First-principles data

Mn adatom on a freestanding 2H-WSe2 monolayer; dielectric-dependent range-separated hybrid r²SCAN; charge state with the lowest formation energy at midgap E_F: 1 e; highest accessible stable charge state q: 1 e; lowest accessible stable charge state q: 0.00 e
fluorine occupying one sulfur site in a single layer of 2H-WS2 in vacuum with both in-plane lattice constants expanded by 4%; DFT-HSE06; charge state with the lowest formation energy at midgap E_F: 0.00 e; highest accessible stable charge state q: 1 e; lowest accessible stable charge state q: 0.00 e
substitutional defect Hf_Pt in an unsupported 1T-PtSe2 sheet one monolayer thick; DFT-HSE06; charge state with the lowest formation energy at midgap E_F: 0.00 e; unique stable charge state: 0.00 e
substitutional defect Sb_S in an unsupported 1T-PtS2 sheet one monolayer thick; DFT-HSE06; charge state with the lowest formation energy at midgap E_F: -1 e; highest accessible stable charge state q: 1 e; lowest accessible stable charge state q: -1 e